Computed values

Calculations on the reaction Mo(C6H6)2 → C12H11Mo* + H* (by C-H scission) at a full inhibitor layer of butanethiol (bound by BuSH → C4H9S* + ½ H2; 6.1 per nm²) on bare W(110) (1.48 nm² cell, gas at 10 Pa) with transition-state theory on optB88-vdW//r2SCAN+rVV10 (remark: not checked against measurements; from a constrained structure, not a true saddle; the inhibitors move aside, over an unknown barrier; with estimated vibrations) yield an Arrhenius activation energy for reaction from the adsorbed state (250 °C) of 6.65 eV and a lg(k/s⁻¹) for the reaction starting from the adsorbed state, 250 °C of -52.1.
With transition-state theory on rev-vdW-DF2//r2SCAN+rVV10, we obtain for the reaction Mo(CO)6 → Mo(CO)5* + CO on hydroxylated monoclinic HfO2(-111), with 2.3 terminal OH and 2.3 bridging OH per nm² (1.31 nm² cell, gas at 10 Pa) (remark: this method missed its lab check on sticking probabilities; with estimated vibrations) an Arrhenius activation energy for reaction from the adsorbed state (250 °C) of 1.28 eV, a lg(k/s⁻¹) for the reaction starting from the adsorbed state, 250 °C of 1.0, a log10 of the rate constant of the reverse reaction in s⁻¹ at 250 °C of 3.4 and a log10 of the reactive sticking probability at 250 °C of -11.5.
Calculations on the reaction Ru(tmm)(CO)3 → C7H5O3Ru* + H* (by C-H scission; Ru(tmm)(CO)3 = tricarbonyl(trimethylenemethane)ruthenium) at a full inhibitor layer of butanoic acid (bound by nPrCOOH → C4H7O2* + ½ H2; 6.3 per nm²), less one molecule per cell, on Ru (0001), bare (1.57 nm² supercell, gas pressure 10 Pa) with transition-state theory on rev-vdW-DF2//r2SCAN+rVV10 (remark: not checked against measurements; from a constrained structure, not a true saddle; the inhibitors move aside, over an unknown barrier; the top may be a constrained point on the way into the layer; with estimated vibrations) yield an Arrhenius activation energy for reaction from the adsorbed state (250 °C) of 2.18 eV, a lg(k/s⁻¹) for the reaction starting from the adsorbed state, 250 °C of -8.9, a log10 of the rate constant of the reverse reaction in s⁻¹ at 250 °C of 3.7 and a log10 of the reactive sticking probability at 250 °C of -24.8.
Calculations on the reaction [C6H6N]* + Ir(MeCp)(chd) → MeCp* + [C6H6N]Ir(chd) (Ir(MeCp)(chd) = (1,3-cyclohexadiene)(methylcyclopentadienyl)iridium) at a full inhibitor layer of aniline (bound by aniline → C6H6N* + ½ H2; 5.4 per nm²), less one molecule per cell, on Cu (111), bare (1.48 nm² supercell, gas pressure 10 Pa) with transition-state theory on optB88-vdW//r2SCAN+rVV10 (remark: not checked against measurements; an inhibitor lifts off the surface, over an unknown barrier; from a constrained structure, not a true saddle; includes a rearrangement of the surface; the products lie above the transition state; the top may be a constrained point on the way into the layer; with estimated vibrations) yield an Arrhenius activation energy for reaction from the adsorbed state (250 °C) of 2.06 eV, a lg(k/s⁻¹) for the reaction starting from the adsorbed state, 250 °C of -6.1, a log10 of the rate constant of the reverse reaction in s⁻¹ at 250 °C of 7.0 and a log10 of the reactive sticking probability at 250 °C of -22.9.
With transition-state theory on r2SCAN+rVV10, we obtain for the reaction RuCp2 → Ru(C5H5)* + C5H5* (opening one of the surface's Si-O bonds; RuCp2 = bis(cyclopentadienyl)ruthenium) on dried amorphous SiO2, with strained, exposed Si and 1.4 free OH per nm² (1.45 nm² cell, gas at 10 Pa) (remark: this method missed its lab check on sticking probabilities; an unconfirmed saddle; one patch of a glass that a learned potential made; the slab has a lower form; with estimated vibrations) an Arrhenius activation energy for reaction from the adsorbed state (250 °C) of 1.01 eV, a log10 A (s⁻¹), reaction from the adsorbed state, 250 °C of 12.1, a lg(k/s⁻¹) for the reaction starting from the adsorbed state, 250 °C of 2.4, a log10 of the rate constant of the reverse reaction in s⁻¹ at 250 °C of 9.9 and a log10(forward TOF / s⁻¹) at 250 °C, without the back reaction of -2.7.
Calculations on the reaction WF6 → WF5* + F* at a full inhibitor layer of bis(dimethylamino)dimethylsilane (bound by SiMe2(NMe2)2 + H* → SiC4H12N* + C2H7N; 1.8 per nm²) on amorphous Al2O3 with 7.2 OH/nm² (1.11 nm² supercell, gas pressure 10 Pa) with transition-state theory on rev-vdW-DF2//r2SCAN+rVV10 (remark: not checked against measurements; from a constrained structure, not a true saddle; one patch of a glass that a learned potential made; other bonds change too; the slab has a lower form; the top may be a constrained point on the way into the layer; with estimated vibrations) yield an Arrhenius activation energy for reaction from the adsorbed state (400 °C) of 0.25 eV, a lg(k/s⁻¹) for the reaction starting from the adsorbed state, 400 °C of 8.8 and a log10 of the reactive sticking probability at 400 °C of -5.5.
Calculations on the reaction O-[C3H9Si]* + HfCl4 → O-HfCl3* + [C3H9Si]Cl at a full inhibitor layer of (dimethylamino)trimethylsilane (bound by SiMe3(NMe2) + H* → SiC3H9* + C2H7N; 2.8 per nm²) on native cobalt oxide, modelled as wurtzite CoO(0001) with 5.7 bridging OH/nm² (1.40 nm² supercell, gas pressure 10 Pa) with transition-state theory on r2SCAN+rVV10 (remark: not checked against measurements; with estimated vibrations) yield an Arrhenius activation energy for reaction from the adsorbed state (250 °C) of 1.02 eV, a log10 A (s⁻¹), reaction from the adsorbed state, 250 °C of 10.1, a lg(k/s⁻¹) for the reaction starting from the adsorbed state, 250 °C of 0.2 and a log10 of the reactive sticking probability at 250 °C of -14.1.
Calculations on the reaction Mo(PhEt)2 → MoC8H10(H)* + C8H10* (addition of the surface's O-H to its PhEt ligand and its Mo, with what it took from the surface in brackets, in which further bonds part too; Mo(PhEt)2 = bis(ethylbenzene)molybdenum) on O-terminated TiN(111) with 1 ML O on the sites of the next N layer and H on 1/3 of the O atoms (1.62 nm² supercell, gas pressure 10 Pa) with transition-state theory on optB88-vdW//r2SCAN+rVV10 (remark: r2SCAN+rVV10 missed its lab check on sticking probabilities) yield an Arrhenius activation energy for reaction from the adsorbed state (250 °C) of 1.85 eV, a lg(k/s⁻¹) for the reaction starting from the adsorbed state, 250 °C of -4.4, a log10 of the rate constant of the reverse reaction in s⁻¹ at 250 °C of -7.2 and a log10 of the reactive sticking probability at 250 °C of -9.6.
Calculations on the reaction Ru(cymene)(chd) → Ru(cymene)* + chd (Ru(cymene)(chd) = (1,3-cyclohexadiene)(p-cymene)ruthenium) on amorphous TiO2 with 4.1 OH/nm² (1.46 nm² supercell, gas pressure 10 Pa) with transition-state theory on r2SCAN+rVV10 (remark: this method missed its lab check on sticking probabilities; a higher saddle may lie on the way; a lower path may exist; a spin crossing wasn't calculated; one patch of a glass that a learned potential made; the saddle covers only part of the step) yield an Arrhenius activation energy for reaction from the adsorbed state (250 °C) of 1.69 eV, a log10 A (s⁻¹), reaction from the adsorbed state, 250 °C of 13.8, a lg(k/s⁻¹) for the reaction starting from the adsorbed state, 250 °C of -2.5, a log10 of the rate constant of the reverse reaction in s⁻¹ at 250 °C of 8.4 and a log10 of the reactive sticking probability at 250 °C of -10.0.
Calculations on the reaction Ru(EtCp)2 → C14H17Ru* + H* (by C-H scission, on the surface's metal atoms; Ru(EtCp)2 = bis(ethylcyclopentadienyl)ruthenium) at a full inhibitor layer of butanethiol (bound by BuSH → C4H9S* + ½ H2; 5.0 per nm²), less one molecule per cell, on (110)-oriented Mo with a (2×1) superstructure of O in threefold hollows (one O per two surface Mo atoms) (1.82 nm² supercell, gas pressure 10 Pa) with transition-state theory on r2SCAN+rVV10 (remark: not checked against measurements; an unconfirmed saddle; the reference layer relaxed to a lower form; with estimated vibrations) yield an Arrhenius activation energy for reaction from the adsorbed state (250 °C) of 2.07 eV, a log10 A (s⁻¹), reaction from the adsorbed state, 250 °C of 13.5, a lg(k/s⁻¹) for the reaction starting from the adsorbed state, 250 °C of -6.4 and a log10 of the reactive sticking probability at 250 °C of -19.9.